Simulation summary

formula & space group & case & method & remark & result \\
\hline
WSi2 (tungsten disilicide) & I4/mmm, no. 139 & freestanding 0.59 nm (101) film, 6-atomic-layer slab, Si-terminated on both sides, unrelaxed spacing of 0.99 Å to the subsurface W layer & RPBE on rescaled r2SCAN geometries & this method missed its lab check on elements' work functions & work function 4.87 eV \\
Mo-Al compound Mo3Al & Pm-3n, no. 223 & off-center H on the Al site & PBEsol + defect scattering theory & not checked against measurements & dρ_0/dc (c → 0) 4.49 μΩ cm per at.% \\
amorphous In-Ga-O with In:Ga = 3:1 & - & Ga atom (with a share of the trapped electrons; neighbours O at 1.84, 1.87 and 1.89 Å; nearest metal In at 2.83 Å; 1.77 Å from the defect) at an O vacancy (charge 0; the missing O was bonded to 2 In and 2 Ga; nearest metals Ga at 1.8 Å, In at 1.9 Å, Ga at 2.2 Å, In at 2.7 Å and Ga at 3.3 Å) & HSE06 ΔSCF on r2SCAN geometries & not checked against measurements; a learned potential made the glass; it may ionize in a larger cell & Ga 2p core-level shift (CLS) from the mean Ga binding energy in the pristine film -0.95 eV \\
Ru(MeCp)2 adsorbed on Ru(0001) & - & - & rev-vdW-DF2 & - & shortest adsorbate-to-substrate C–Ru bond distance 2.31 angstrom; shortest adsorbate-to-substrate H–Ru bond distance 1.93 angstrom; r_max(Ru–C), adsorbate-internal bonds 2.22 angstrom; longest C-C bond length in the adsorbate 1.50 angstrom; intramolecular C–H bond length of the adsorbed species 1.16 angstrom \\
gas-phase ion-pair formation e⁻ + GeMe(NH2)2 → Ge(NH2)2⁺ + CH3⁻ + e⁻ & - & - & PBE0-D3(BJ)//ωB97X-D3(BJ) & not checked against measurements & 0 K thermochemical threshold energy 9.71 eV \\
Ta adatom on free-standing single-layer hexagonal BN with a four-atom vacancy (one N plus its three nearest neighbours) whose 6 rim atoms are singly H-terminated & - & initial adsorption site, periodic layer of 74 atoms per supercell & r2SCAN+rVV10 & - & HOMO energy relative to the vacuum level on the atom's side -3.88 eV; LUMO level, with the atom-side vacuum level as zero -2.47 eV \\
aqueous cleavage of the Si-Si bond of SiH(OSiH3)(SiH3)-SiH3 (a cluster model of silicon's native oxide) by HF & - & associative attack at 1 molar etchant, with 3 more water molecules included explicitly & DLPNO-CCSD(T)/CBS//B3LYP-D4 plus ωB97M-V/SMD solvation & this method missed its lab check; the change with temperature is unreliable & base-10 logarithm of the per-bond Eyring rate in s⁻¹ at 80 °C and an etchant concentration of 1 mol L⁻¹ -4.1 \\
gas-phase reaction SiI3OCH(CH2N(CH3)2)(CH3) → SiI3OCH(CH2NCH3)(CH3) + CH3 & - & - & r2SCAN+rVV10//PBE0-D3(BJ) & not checked against measurements; a species has a lower, rearranged form & enthalpy change for the reaction at 298 K 258.4 kJ mol⁻¹ \\
amorphous 3:1:1 indium-gallium-zinc oxide & - & O atom (bonded to 2 In, 1 Ga and 1 Zn; 2.48 Å from the defect) at interstitial H (charge -1; as H on metal; nearest metals In at 1.8 Å, Zn at 1.9 Å, Ga at 2.7 Å, In at 2.9 Å and In at 3.3 Å) & DFT-r2SCAN & not checked against measurements; a learned potential made the glass; usually not the lowest form at this charge; without the cell's charged background, about 0.2 eV higher per unit of positive charge; with the core hole its sign may differ & initial-state O 1s core-level binding energy shift relative to the O average in the defect-free film 0.33 eV; O 1s binding energy shift in the initial-state approximation, relative to the same atom without the defect 0.02 eV \\
Si-Si oxidation in the Si(OH)3-SiH3 silicon cluster model by H2O2(aq) & - & explicit solvation by 4 extra waters, 1 molar etchant, oxidation in more than one elementary step & ωB97M-V/C-PCM//B3LYP-D4 & this method missed its lab check; the change with temperature is unreliable & base-10 logarithm of the per-bond Eyring rate in s⁻¹ at 80 °C and an etchant concentration of 1 mol L⁻¹ -3.4 \\
AlFI3* -> AlI3* + F* on γ-TiAl(110) with Al termination & - & - & optB88-vdW//rev-vdW-DF2 & the same calculation in rev-vdW-DF2 missed its lab check; the path may rise further; only an estimate, as no saddle converged; a reactant or product has no intact minimum; further bonds break past the saddle & forward barrier E_a,fwd, referenced to the adsorbed reactant 0.90 eV \\
aqueous-phase scission of the boron–oxygen bond in B(OH)2-OB(OH)2 (a molecular model for B2O3) by HF & - & associative attack at 1 molar etchant, with 3 more water molecules included explicitly & r2SCAN-D4/SMD//B3LYP-D4 & this method missed its lab check & effective activation Gibbs energy at 25 °C (maximum rise above the lowest preceding minimum, reactants included) 41.8 kJ mol⁻¹; base-10 logarithm of the per-bond Eyring rate in s⁻¹ at 25 °C and an etchant concentration of 1 mol L⁻¹ 5.5 \\
antipolar orthorhombic (Pbca) HfO2 with Si on 18.8% of the cation sites & - & stress-free, one quasi-random Hf26Si6O64 cell & r2SCAN+rVV10 & - & effective coordination number (ECN) of Si 4.5; mean Si bond length 1.718 angstrom; effective coordination number (ECN) of Hf 6.5; mean Hf bond length 2.121 angstrom; effective coordination number (ECN) of O 2.6; mean O bond length 1.983 angstrom \\
the reaction H2* → 2 H* on Mo(110) precovered with 5.3 Cl per nm² & - & 1.12 nm² cell & harmonic transition-state theory on optB88-vdW//rev-vdW-DF2 & the same calculation in rev-vdW-DF2 missed its lab check on clean surfaces' barriers & log10 of the forward rate constant in s⁻¹ at 200 °C 12.5; log10 of the forward rate constant in s⁻¹ at 300 °C 12.5; log10 of the forward rate constant in s⁻¹ at 400 °C 12.5; log10 of the reverse rate coefficient in s⁻¹ per surface site at 300 °C, for unit coverages of the reacting species 4.8; log10 of the probability of reaction per impinging gas molecule at 300 °C, provided the layer does not block it -1.5 \\
In,Ta-codoped polar orthorhombic HfO2 (Pca2₁) with 12.5% In and 12.5% Ta on the cation sites & - & 0 GPa, one Hf24In4Ta4O64 quasirandom supercell, spatially uniform +P to −P switching, cross-plane oxygen motion through Pbcm & HSE06 on r2SCAN+rVV10 geometries & not checked against measurements & switching barrier E_b 182.0 meV per formula unit \\
a-Ta2O5 (4.7 OH/nm²) & - & reaction C4H12NOSi* + H* → C4H13NOSi at a full inhibitor layer of bis(dimethylamino)dimethylsilane (bound by SiMe2(NMe2)2 + H* → SiC4H12N* + C2H7N; 3.1 per nm²), lateral cell area: 1.27 nm² & transition-state theory on optB88-vdW//r2SCAN+rVV10 & r2SCAN+rVV10 missed its lab check on layers' densities and losses; one patch of a glass that a learned potential made; the loss may only thin the layer; the slab has a lower form & log10 of the site-normalized net reaction rate in s⁻¹ at 150 °C, with competing channels neglected -5.0; log10 of the site-normalized net reaction rate in s⁻¹ at 250 °C, with competing channels neglected -0.1; log10 of the site-normalized net reaction rate in s⁻¹ at 350 °C, with competing channels neglected 3.2; log10 of the site-normalized net reaction rate in s⁻¹ at 450 °C, with competing channels neglected 5.5 \\
GaAs & F-43m & O on As's site at the Ga core of the 90° Shockley partial, Burgers vector 1/6⟨112⟩, line along ⟨110⟩, glide plane (111), core structure: glide set, with the double-period reconstruction, one defect per 16.0 Å of line & DFT-r2SCAN & not checked against measurements; includes the potential of a charged line, which depends on the cell & core-site defect level (+1/-1) above bulk E_v 0.75 eV \\
InGaZnO4 (IGZO) & P2/m, no. 10 & complex formed by a vacancy on the O sublattice and the H interstitial, ordered-cation cell, O site, neighbours 3 In + 1 Zn, d_avg = 2.12 Å, M = 1 μB (q = +2), M = 0 μB (q = +1), metastable at q = +1 & r2SCAN + one-dimensional multiphonon theory with HSE06 coupling & one charge is never the lowest (negative U); the pair isn't bound at some charges; one vibration describes it poorly; near or past the s-wave limit, so it only shows fast capture; such values missed their lab check badly, and real capture can be far faster & direct non-radiative multiphonon capture cross-section for electrons at 300 K, defect initially in charge state +2 5.2e-12 cm² \\
EI fragmentation RuH(PF3)4 + e⁻ → [PF3]⁺ + RuH(PF3)3 + 2e⁻ (gas phase) & - & - & PBE0-D3(BJ)//ωB97X-D3(BJ) & not checked against measurements & 0 K thermochemical threshold energy 13.08 eV \\
alpha-gallium(III) nitride & - & substitutional Pt on the Ga site, most stable configuration of each charge state & DFT-r2SCAN & not checked against measurements & lowest principal value of the force dipole tensor at defect charge q = +1, Fermi level at the top of the valence band (positive when it dilates the crystal) 1.5 eV; elastic dipole P_mid (intermediate eigenvalue, positive for outward expansion of the crystal), charge +1, E_F = VBM 8.5 eV; largest elastic dipole eigenvalue at charge +1, Fermi energy at the valence-band maximum (positive if the lattice expands) 11.5 eV \\
gas-phase dissociation 1,3,5-C6H3F3⁺ → C6H2F3 (SMILES Fc1[c]c(F)cc(F)c1) + H⁺ & - & parent molecule: 1,3,5-trifluorobenzene & ωB97M-V//ωB97X-D3(BJ) & not checked against measurements & dissociation energy at 0 K 9.12 eV \\
beta-silicon nitride & P63/m, no. 176 & complex formed by substitutional Hf on the Si site and the O interstitial, charge -2, C1 but nearly Cs symmetry, atom: the defect's O, with 1 Si and 1 Hf as neighbours & PBEsol at r2SCAN's lattice & - & largest wavenumber from the one-atom partial Hessian (rest of the lattice frozen) 782 cm-1 \\
gaseous TiCl2(NH2) & - & name: amidodichlorotitanium & binary-encounter-Bethe (BEB) theory on Hartree-Fock orbitals with an ωB97M-V threshold & not checked against measurements; Hartree-Fock's electronic state may differ from DFT's & electron-impact total ionization cross section (TICS) at 70 eV 11.9 Å²; electron-impact total ionization cross section (TICS) at 100 eV 11.6 Å²; electron-impact total ionization cross section (TICS) at 200 eV 9.21 Å²; electron-impact total ionization cross section (TICS) at 500 eV 5.42 Å²; electron-impact total ionization cross section (TICS) at 1000 eV 3.29 Å² \\
CH3CH2C(O)CHCCC(ads) → CH3CHC(O)CHCCC(ads) + H(ads) on the Ir(211) surface & - & - & RPBE//rev-vdW-DF2 & - & forward barrier E_a,fwd, referenced to the adsorbed reactant 1.21 eV \\